Computed values

Q: What does DFT-r2SCAN give for O6 Sr1 Ta2 (P4/mmm)?
A: The magnitude of C$_Q$(Ta) is 104 MHz and the highest Ta NQR frequency is 22.4 MHz.